{"formula": "SiO2 on Si0.75Ge0.25(110) pseudomorphic to Si", "case": "Si dangling bond (backed by three Si, a centre of the Pb family) near the interface, 0.9 Å into the Si0.75Ge0.25 from interface 1, total charge 0, reaction: Si• + NH3 → Si-NH2 + H", "xc": "HISS", "remark": "one path at one site in one model; the bonds that change differ from those named; the released atom ends up bonded, not free; the products have a lower arrangement; not checked against measurements", "activation energy of the reverse reaction [eV]": 0.31}
{"formula": "otherwise H-covered Ge(001)-2×1", "case": "reaction Si3H8(g) → Si2H5* + SiH3* (dissociative adsorption; Si2H5 goes to the Ge atom and SiH3 to the Sn atom) at the two atoms of one dimer (bare Ge and bare Sn), 2.56 nm² cell", "xc": "HSE06-D3(BJ)//r2SCAN+rVV10 with a ωB97M-V cluster correction", "remark": "r2SCAN+rVV10 missed its lab check on barriers; one fragment hasn't reached its own site; other bonds change too", "reverse reaction barrier [eV]": 0.39}
{"formula": "silicon dangling bond with two Si neighbors and one O neighbor, near the interface between Si(001) and HfO2", "case": "0.4 Å into the Si from interface 1, the upper (001) face of Si against HfO2, total charge 0, reaction: Si-H + NH3 → Si-NH2 + H2", "xc": "HISS", "remark": "one path at one site in one model; the products have a lower arrangement; not checked against measurements", "activation energy of the reverse reaction [eV]": 1.67, "ΔE_rxn [eV]": -0.02}
{"formula": "hydroxylated rutile SnO2(110), with 4.7 terminal OH and 4.7 bridging OH per nm²", "case": "etch step *Sn + *OH + HBr(g) → *Sn-Br + H2O(g) (HBr turning OH into H2O), 1.29 nm² cell", "xc": "r2SCAN+rVV10", "remark": "not checked against measurements; a higher saddle may lie on the way; a lower path may exist; sensitive to the slab's thickness; the saddle covers only a later part of the step; the saddle covers only part of the step", "energy barrier for the back reaction from the adsorbed product complex [eV]": 0.87}
{"formula": "dangling orbital on nitrogen bridging two Si atoms close to where nitrided SiO2 meets the (110) face of silicon", "case": "0.3 Å into the amorphous SiO2 from interface 2, total charge 0, reaction: N-H → bare N + H on a nearby anion", "xc": "HISS", "remark": "one path at one site in one model; the end is hardly a minimum; not checked against measurements", "activation energy of the reverse reaction [eV]": 0.05, "ΔE_rxn [eV]": 2.45}
{"formula": "α-cristobalite SiO2(101) with 4.9 Q3 silanols (single Si-OH) per nm²", "case": "reaction O-Ru(C5H5)* + H2O → O-Ru(OH)* + CpH (co-reactant's ligand exchange; following O-H* + RuCp2 → O-Ru(C5H5)* + CpH; the grafted Ru is bonded to one O and one OH of the surface), 1.63 nm² cell", "xc": "RPBE//r2SCAN+rVV10", "remark": "r2SCAN+rVV10 missed its lab check on barriers; a lower path may exist; a spin crossing wasn't calculated; the product has a lower form", "reverse activation barrier with an intermediate as starting state [eV]": 0.62}
{"formula": "α-Al2O3(0001) hydroxylated to 15.3 bridging OH/nm²", "case": "reaction O-H* + (O)2SiH(NMe2)* → (O)3SiH* + HNMe2 (later ligand exchange; following O-H* + SiH(NMe2)3 → O-SiH(NMe2)2* + HNMe2 and then O-H* + O-SiH(NMe2)2* → (O)2SiH(NMe2)* + HNMe2; the grafted Si is bonded to two O of the surface), 1.37 nm² cell", "xc": "HSE06-D3(BJ)//r2SCAN+rVV10", "remark": "r2SCAN+rVV10 missed its lab check on barriers; a higher saddle may lie on the way; the by-product is still bonded", "back-reaction barrier from the surface-bound products [eV]": 0.91}
{"formula": "AlN(0001)-2x2 (N adatoms, otherwise H-covered)", "case": "reaction OH* + H* → H2O(g) (recombinative desorption) at an adatom and the nearest rest atom (N-H and Al-OH), 1.00 nm² cell", "xc": "ωB97M-V//r2SCAN+rVV10", "remark": "r2SCAN+rVV10 missed its lab check on barriers; other bonds change too; the saddle may be that of another motion", "reverse barrier height with respect to the products in their adsorbed state [eV]": 1.23, "overall energy barrier including desorption (largest rise from any state to a later one) [eV]": 4.35}
{"formula": "oxygen vacancy near the interface between Al2O3 and As-terminated In0.5Ga0.5As(001)", "case": "1.8 Å into the amorphous Al2O3 from interface 1, the upper As-terminated (001) face of In0.5Ga0.5As against Al2O3, total charge +2, reaction: H in the O vacancy + H on a nearby anion → the vacancy + H2", "xc": "r2SCAN meta-GGA", "remark": "one path at one site in one model; the H2 is bound to the site; not checked against measurements", "activation energy of the reverse reaction [eV]": 0.32}
{"formula": "F-terminated diamond(111) with one F per top C atom", "case": "etch step (*C)3CF + F(g) → (*C)2CF2 + *C• (F• breaking the C-C back bond), 0.88 nm² cell", "xc": "RPBE//r2SCAN+rVV10", "remark": "r2SCAN+rVV10 missed its lab check on barriers; its electronic state is in doubt; semilocal DFT tends to lower or remove radicals' barriers", "Ea,rev [eV]": 0.54}
{"formula": "otherwise clean (110)-oriented GaSb surface", "case": "reaction C2H5* → H* + C2H4(g) (β-hydride elimination; the group's β H atom goes to a surface Sb atom that is three or more bonds from its site) at two bonded surface atoms (Ga-C2H5 and bare Sb), 1.58 nm² cell", "xc": "HSE06-D3(BJ)//r2SCAN+rVV10", "remark": "not checked against measurements", "reverse barrier height with respect to the products in their adsorbed state [eV]": 0.08}
{"formula": "anatase TiO2(001) fluorinated with 4.7 terminal F nm⁻²", "case": "etch step HBr(g) → Br (on 1 Ti) + H (on 1 O), with the surface's Ti-F formed (HBr splitting its H-Br bond, starting over Ti and O), 1.28 nm² cell", "xc": "RPBE//r2SCAN+rVV10", "remark": "not checked against measurements; a higher saddle may lie on the way; the saddle covers only a later part of the step; the saddle covers only part of the step", "Ea,rev [eV]": 0.58}
{"formula": "(110) surface of silicon with every outermost atom terminated by a single hydrogen atom", "case": "etch step (*Si)(*SiH)2Si(OH) + H2O(g) + NH3(g) → (*SiH)2Si(OH)2 + *SiH + NH3(g) (H2O breaking the Si-Si back bond, with NH3 as the proton's relay), 1.25 nm² cell", "xc": "HSE06-D3(BJ)//r2SCAN+rVV10 with a ωB97M-V cluster correction", "remark": "r2SCAN+rVV10 missed its lab check on barriers; a higher saddle may lie on the way; the saddle covers only a later part of the step; the saddle covers only part of the step", "energy barrier for the back reaction from the adsorbed product complex [eV]": 1.56}
{"formula": "Si dangling bond backed by three C near the nitrided SiO2/4H-SiC interface on the polar faces", "case": "0.7 Å into the 4H-SiC from interface 1, the Si face, (0001), of 4H-SiC against nitrided SiO2, total charge 0, reaction: Si-H + NH3 → Si-NH2 + H2", "xc": "HSE06 hybrid DFT", "remark": "one path at one site in one model; an end point may not be fully relaxed; not checked against measurements", "activation energy of the reverse reaction [eV]": 0.21}
{"formula": "otherwise H-covered InN(0001)", "case": "reaction NH2* + H* → NH3(g) (recombinative desorption) at two neighbouring top atoms (In-NH2 and In-H), H on three top atoms in four, 1.30 nm² cell", "xc": "rev-vdW-DF2//r2SCAN+rVV10", "remark": "r2SCAN+rVV10 missed its lab check on barriers; a structure isn't fully relaxed; its electronic state is in doubt; the surface rearranged as it relaxed", "reverse barrier height with respect to the products in their adsorbed state [eV]": 1.46, "overall energy barrier including desorption (largest rise from any state to a later one) [eV]": 1.25}
{"formula": "near-interface N dangling bond back-bonded to two Si for Si3N4 on Si(001)", "case": "3.0 Å into the amorphous Si3N4 from interface 1, total charge 0, reaction: N-H + H′2 → N-H′ + HH′", "xc": "r2SCAN+rVV10", "remark": "one path at one site in one model; the products have a lower arrangement; not checked against measurements", "activation energy of the reverse reaction [eV]": 1.60, "ΔE_rxn [eV]": 0.40}
{"formula": "an O vacancy near the interface of amorphous HfO2 on amorphous Al2O3", "case": "0.1 Å into the amorphous Al2O3 from interface 1, total charge +2, reaction: H in the O vacancy + H on a nearby anion → the vacancy + H2", "xc": "HSE06 hybrid DFT", "remark": "one path at one site in one model; the vacancy has moved by the end; not checked against measurements", "activation energy of the reverse reaction [eV]": 1.28, "ΔE_rxn [eV]": -0.87}
{"formula": "m-HfO2(-111) fluorinated to 18.3 F per nm²", "case": "ligand transfer F* + B(OCH3)3 → OCH3* + BF(OCH3)2, which hands OCH3 to a top Hf atom (originally bonded to 5 F and 3 O), 1.31 nm² cell", "xc": "r2SCAN+rVV10", "remark": "this method missed its lab check on barriers; a higher saddle may lie on the way; other bonds change too; the barrier may be largely the molecule's release from another site; the starting site has a lower form; the surface is metastable, as it has a lower form", "energy barrier of the back reaction from the adsorbed products [eV]": 0.52}
{"formula": "Ir(111) + 0.25 ML O (fcc hollow, 2×2 supercell)", "case": "reaction RuCp2 → C10H9Ru* + H* (dissociative adsorption), 1.02 nm² cell", "xc": "rev-vdW-DF2//r2SCAN+rVV10", "remark": "r2SCAN+rVV10 missed its lab check on barriers; a higher saddle may lie on the way; the saddle covers only a later part of the step; the saddle covers only part of the step", "reverse reaction barrier [eV]": 0.05}
{"formula": "β-Si3N4(0001) slab capped with 6.0 NH2/nm² and 6.0 NH/nm²", "case": "etch step (*N)2(*NH)Si(OH) + H2O(g) + NH3(g) → (*N)2Si(OH)2···*NH2 + NH3(g) (H2O adding across the Si-N back bond (to *NH), with NH3 as the proton's relay), 1.50 nm² cell", "xc": "HSE06-D3(BJ)//r2SCAN+rVV10 with a CCSD(T) cluster correction", "remark": "r2SCAN+rVV10 missed its lab check on barriers; a higher saddle may lie on the way; a lower path may exist; the saddle covers only a later part of the step; the saddle covers only part of the step", "energy barrier for the back reaction from the adsorbed product complex [eV]": 1.11}
{"formula": "hydroxylated β-Ga2O3(010), with 5.8 terminal OH and 5.8 bridging OH per nm²", "case": "reaction O-In(NMe2)2* + H2O → O-In(NMe2)(OH)* + HNMe2 (co-reactant's ligand exchange; following O-H* + In(NMe2)3 → O-In(NMe2)2* + HNMe2; the grafted In is bonded to one O and two OH of the surface), 1.37 nm² cell", "xc": "RPBE//r2SCAN+rVV10", "remark": "r2SCAN+rVV10 missed its lab check on barriers; a barrierless path may exist; a higher saddle may lie on the way; the saddle covers only a later part of the step; the saddle covers only part of the step", "reverse barrier height with respect to the products in their adsorbed state [eV]": 0.05}
{"formula": "O-vacancy defect near the interface of an amorphous La2O3 film on amorphous SiO2", "case": "1.2 Å into the amorphous SiO2 from interface 1, total charge 0, reaction: Si-Si + H2O → Si-OH + H-Si", "xc": "HSE06 hybrid DFT", "remark": "one path at one site in one model; a route with other bond changes is lower; not checked against measurements", "activation energy of the reverse reaction [eV]": 3.14}
{"formula": "GaN(0001) surface with OH on three out of every four top Ga atoms and H2O on the fourth", "case": "reaction O-H* + ZnEt2 → O-ZnEt* + C2H6 (first ligand exchange), 1.05 nm² cell", "xc": "r2SCAN+rVV10", "remark": "this method missed its lab check on barriers; a higher saddle may lie on the way; other bonds change too; the polar slab has an unscreened field; the saddle covers only a later part of the step; the saddle covers only part of the step", "reverse barrier height with respect to the products in their adsorbed state [eV]": 0.23}
{"formula": "mono-H-terminated Ge(111), one H per top-layer Ge", "case": "etch step (*Ge)2GeI2 + I2(g) → (*Ge)GeI3 + *GeI (I2 breaking the Ge-Ge back bond; once the site has reacted with 1 HI), 1.25 nm² cell", "xc": "r2SCAN+rVV10", "remark": "this method missed its lab check on barriers; a ligand bridges two atoms, which the equation doesn't show; a lower path may exist; other bonds change too", "Ea,rev [eV]": 0.37}